Ga3P2As (Imm2), (010) surface, 17.5 Å film by GGA-PBEsol -> γ_surf 0.88 J m⁻²
Mg3P2 (magnesium phosphide) (No. 164), (11-20) facet, 12.4 Å thick by LAK (remark: doubtful: it includes the strain energy of another functional's geometry) -> γ_surf 0.92 J m⁻²
Ca4Hf3ZrS12 (No. 6) by r²SCAN -> me* 0.51 m_e
ScCu2InO4 (C2/m), (010) surface, 4.8 Å film by HSE -> calculated Eg^dir 1.867 eV
CoCu (P-6m2), (11-20) surface, 4.9 Å film by GGA-PBEsol -> γ_surf 2.33 J m⁻²
WMo4 (No. 87) by DFT-LDA -> unit-cell parameter a 6.969 angstrom, c lattice constant 3.112 angstrom, ρ 12.47 g/cm^3, average nearest-neighbour interatomic distance 2.696 angstrom, minimum interatomic distance 2.695 angstrom
C (carbon) (No. 166), B_C defect, +0.5% biaxial strain in the (111) plane, 1/32 doping by SevenNet-0 (machine-learned potential) -> substitution energy E_sub 0.91 eV
chalcopyrite CdGeAs2 (I-42d), (110) surface, 12.6 Å film by GGA-PBEsol -> ionization potential 4.99 eV
Si (silicon) by GGA-PBE -> unit-cell parameter a 5.471 angstrom [expt.: a = 5.43 Å (diamond, 300 K)]
chalcopyrite silver indium diselenide (No. 122) by GGA-PBE -> unit-cell parameter a 6.214 angstrom, c lattice constant 11.92 angstrom [expt.: a = 6.102, c = 11.69 Å (chalcopyrite, 298 K)]
Li3Ag2 (No. 123) by GGA-PBEsol -> formation energy per atom -0.15 eV atom⁻¹
Ge4Si3C(11-20) surface (No. 160), 9.4 Å thick by r²SCAN -> vacuum work function 4.78 eV
AgAlO2 (silver aluminum oxide) (No. 194), (11-20) facet, 4.3 Å thick by MACE-MPA-0 (machine-learned potential) -> γ_surf 1.19 J m⁻²
PdRu3(111) surface (No. 221), 17.5 Å thick by PW91 -> electronic density of states near the Fermi level (within about 0.2 eV) 1.245 states/eV per atom
Ta2As3P (C2/m) by DFT-LDA (remark: doubtful: it includes the strain energy of another functional's geometry) -> formation energy per atom -0.56 eV atom⁻¹
ZnCd2S3 (No. 36) by Stillinger-Weber (force field) -> ΔH_mix relative to CdS (P63mc) and ZnS (P63mc) 10.27 meV/atom
InGaP2 (No. 156), Cd_In defect (site 3 of 3), site fraction 1/9 by SCAN (remark: doubtful) -> M_tot per cell 0.003 μ_B, maximum spin magnetic moment on a single atom 0.000 μ_B
β-LiPb by r²SCAN -> unit-cell parameter a 3.530 angstrom [expt.: a = 3.529 Å (β, CsCl type, high-temperature form)]
β-Si3N4 (P63/m), Ge substituting for Si, 1 in 12 by vdW-DF-C09 (remark: doubtful: it includes the strain energy of another functional's geometry) -> substitution energy E_sub 2.78 eV
tetragonal germanium oxide(001) surface, 5.8 Å thick by revTPSS -> ionization potential 8.19 eV
WGeSi (No. 107), Ge_W^{×} defect, 27-atom supercell by AM05 -> electronic density of states near the Fermi level (within about 0.4 eV) 0.246 states/eV per atom
hafnon (hafnium orthosilicate), (110) facet, 9.3 Å thick by PET-OMat-S (machine-learned potential) -> γ_surf 1.22 J m⁻²
LiAgAu2 (No. 22) by revTPSS -> calculated VBM–CBM gap 0.00 eV
TiS2, Al substituting for Ti in a sheet, 25% Al by DFT-LDA (remark: doubtful) -> electronic density of states near the Fermi level (within about 0.4 eV) 0.233 states/eV per atom